First-principles data

Calculations on the coherent twin boundary on (111) in BP in F-43m (a rotation twin) with DFT (r2SCAN) (remark: not checked against measurements) yield a fault energy per unit area of 18.9 mJ/m² and an unrelaxed fault energy of 26.1 mJ/m². With LDA on r2SCAN geometries, we obtain for the antiphase domain boundary on (112) in InSb in F-43m (after sliding sideways from the ideal structure, mean of two inequivalent boundaries) (remark: not checked against measurements; the two boundaries charge each other, so it depends on their spacing) a fault energy per unit area of 282 mJ/m². With HSE06 on r2SCAN geometries, we obtain for the coherent (111) twin boundary in ZnTe in F-43m (a rotation twin, with 10×10²⁰ free holes per cm³) (remark: not checked against measurements; the cell has little or no gap) a fault energy per unit area of 8.6 mJ/m². Calculations on the single Shockley stacking fault (1SSF) (4,2) on the (0001) plane of SiC in P63mc (6H polytype, Zhdanov numbers counted towards the Si face, with 2×10²⁰ free holes per cm³) with DFT (r2SCAN) (remark: not checked against measurements) yield a fault energy per unit area of 2.1 mJ/m². Calculations on the inversion domain boundary of the type IDB* on (10-10) in GaAs in P63mc with PBEsol on r2SCAN geometries (remark: not checked against measurements) yield a fault energy per unit area of 198 mJ/m². Calculations on the Holt IDB on the (10-10) plane of InP in P63mc (after sliding sideways from the ideal structure) with PBEsol on r2SCAN geometries (remark: not checked against measurements) yield a fault energy per unit area of 387 mJ/m². Calculations on the inversion domain boundary of the type IDB* on (10-10) in GaN in P63mc (with 2×10²⁰ free holes per cm³) with DFT (r2SCAN) (remark: not checked against measurements) yield a fault energy per unit area of 323 mJ/m². Calculations on the laterally shifted antiphase boundary on (110) in AlN in F-43m (after sliding sideways from the ideal structure) with PBEsol on r2SCAN geometries (remark: not checked against measurements) yield a fault energy per unit area of 1119 mJ/m². With HSE06 on r2SCAN geometries, we obtain for the laterally shifted antiphase boundary on (110) in CdTe in F-43m (after sliding sideways from the ideal structure) (remark: not checked against measurements) a fault energy per unit area of 266 mJ/m². Calculations on the extrinsic (extra-plane) stacking fault on (111) in BeSe in F-43m with DFT (r2SCAN) (remark: not checked against measurements) yield a fault energy per unit area of 35.5 mJ/m² and an unrelaxed fault energy of 37.4 mJ/m². Calculations on the (111) intrinsic stacking fault in a random fcc Al0.667Zn0.333 alloy (without segregation) with PBEsol on r2SCAN geometries (remark: the same calculation in r2SCAN missed its lab check) yield a fault energy of 170 mJ/m². With DFT (r2SCAN), we obtain for the extrinsic (extra-plane) stacking fault on (111) in BN in F-43m (remark: not checked against measurements) a fault energy per unit area of 189 mJ/m² and an unrelaxed fault energy of 205 mJ/m². Calculations on the IDB* configuration of the (10-10) inversion domain boundary in CdS in P63mc (under 3% tensile strain along the plane's normal, counting the work against that constant stress) with PBEsol on r2SCAN geometries (remark: not checked against measurements) yield a fault energy per unit area of 79.1 mJ/m². Calculations on the antiphase domain boundary on (110) in ZnSe in F-43m (after sliding sideways from the ideal structure, with 2×10²⁰ free electrons per cm³) with DFT (r2SCAN) (remark: not checked against measurements) yield a fault energy per unit area of 1882 mJ/m². With PBEsol on r2SCAN geometries, we obtain for the coherent twin boundary on (111) in BAs in F-43m (a rotation twin, under 3% compressive strain along the plane's normal, counting the work against that constant stress) (remark: not checked against measurements) a fault energy per unit area of 25.1 mJ/m². With PBEsol on r2SCAN geometries, we obtain for the (111) intrinsic stacking fault in GaSb in F-43m (with 2×10²⁰ free electrons per cm³) (remark: not checked against measurements) a fault energy per unit area of 46.5 mJ/m². Calculations on the deformation-type intrinsic stacking fault (I2) on (0001) in a random hcp Ru0.667W0.333 alloy (without segregation) with DFT (r2SCAN) (remark: this method missed its lab check) yield a fault energy of 287 mJ/m². Calculations on the coherent (10-11) twin boundary in Sc in P63/mmc with DFT (r2SCAN) (remark: not checked against measurements) yield a fault energy per unit area of 88.1 mJ/m². With LDA on r2SCAN geometries, we obtain for the (111) intrinsic stacking fault in InAs in F-43m (under 3% tensile strain along the plane's normal, counting the work against that constant stress) (remark: not checked against measurements) a fault energy per unit area of 30.6 mJ/m². Calculations on the (11-20) prismatic stacking fault in ZnS in P63mc (with a shift of 1/2[1-101]) with PBEsol on r2SCAN geometries (remark: not checked against measurements) yield a fault energy per unit area of 370 mJ/m². Calculations on the intrinsic stacking fault on (111) in Pt in Fm-3m (under 3% compressive strain along the plane's normal, counting the work against that constant stress) with PBEsol on r2SCAN geometries (remark: not checked against measurements) yield a fault energy per unit area of 407 mJ/m². Calculations on the coherent (111) twin boundary in Cu3Au in Pm-3m with PBEsol on r2SCAN geometries (remark: not checked against measurements) yield a fault energy per unit area of 36.0 mJ/m². Calculations on the antiphase domain boundary on (110) in AlAs in F-43m (after sliding sideways from the ideal structure) with DFT (r2SCAN) (remark: not checked against measurements) yield a fault energy per unit area of 978 mJ/m². With PBEsol on r2SCAN geometries, we obtain for the I2 stacking fault on (0001) in InN in P63mc (under 2% tensile biaxial strain in the plane) (remark: not checked against measurements) a fault energy per unit area of 92.5 mJ/m².